Computed values

* trigonal Mg₆Zr₂H [P3m1]: DFT (r2SCAN) mass per unit volume 2.94 g/cm3, E_coh per atom 2.72 eV per atom, N(EF) 0.489 per eV per atom
* orthorhombic Mn₃Ni₄Sb₃ [Imm2]: DFT (r2SCAN) mass per unit volume 8.08 g/cm3, formation energy ΔEcp relative to the most competing phases 50 meV per atom, E_coh per atom 3.89 eV per atom, N(EF) 0.41 per eV per atom
* tetragonal NdCuAl₃ [I4mm]: DFT (r2SCAN) mass per unit volume 5.08 g/cm3, formation energy ΔEcp relative to the most competing phases -26 meV per atom, N(EF) 0.25 per eV per atom
* monoclinic Ni₅Al₃Si₇ [C2]: DFT (r2SCAN) mass per unit volume 4.74 g/cm3, formation energy ΔEcp relative to the most competing phases -13 meV per atom, E_coh per atom 4.94 eV per atom, N(EF) 0.18 per eV per atom
* RbPaO3 [Pm-3m]: DFT (r2SCAN) mass per unit volume 7.19 g/cm3, formation energy ΔEcp relative to the most competing phases -162 meV per atom, E_coh per atom 6.46 eV per atom
* monoclinic Ra₂Pt₂SiP [P2₁]: DFT (r2SCAN) mass per unit volume 9.30 g/cm3, E_coh per atom 4.71 eV per atom, N(EF) 0.431 per eV per atom
* AgTa3O8 [C2/c]: DFT (r2SCAN) mass per unit volume 8.65 g/cm3, formation energy ΔEcp relative to the most competing phases 12 meV per atom
* orthorhombic Li₂SnTeO₆ [Pnn2]: r2SCAN+rVV10 mass per unit volume 5.48 g/cm3, formation energy ΔEcp relative to the most competing phases -12 meV per atom, E_coh per atom 4.44 eV per atom
* hexagonal Ba₂NiSi₃ [P-62m]: DFT (r2SCAN) mass per unit volume 4.62 g/cm3, formation energy ΔEcp relative to the most competing phases 66 meV per atom, E_coh per atom 4.27 eV per atom, N(EF) 0.25 per eV per atom
* orthorhombic Sr₂Ir₅B₄ [Fmmm]: DFT (r2SCAN) mass per unit volume 12.34 g/cm3, formation energy ΔEcp relative to the most competing phases 13 meV per atom, E_coh per atom 6.46 eV per atom, N(EF) 0.37 per eV per atom
* orthorhombic BaMo₂As₂ [Cmcm]: DFT (r2SCAN) mass per unit volume 7.42 g/cm3, E_coh per atom 4.24 eV per atom, N(EF) 0.451 per eV per atom
* tetragonal LuPdAg₂ [P4/mmm]: DFT (PBEsol) mass per unit volume 11.44 g/cm3, N(EF) 0.61 per eV per atom
* Li3Mg2Ga3O8 [R-3m]: DFT (r2SCAN) mass per unit volume 4.73 g/cm3, formation energy ΔEcp relative to the most competing phases 20 meV per atom, E_coh per atom 4.83 eV per atom
* rhombohedral Y₆Pd₇ [R-3]: DFT (r2SCAN) mass per unit volume 7.52 g/cm3, formation energy ΔEcp relative to the most competing phases 33 meV per atom, E_coh per atom 5.00 eV per atom, N(EF) 0.58 per eV per atom
* monoclinic PtRhF₅ [C2/c]: DFT (r2SCAN) mass per unit volume 6.91 g/cm3, E_coh per atom 3.70 eV per atom
* Cs3Sc2I9 [P63/mmc]: r2SCAN+rVV10 mass per unit volume 4.52 g/cm3, formation energy ΔEcp relative to the most competing phases -20 meV per atom, E_coh per atom 3.32 eV per atom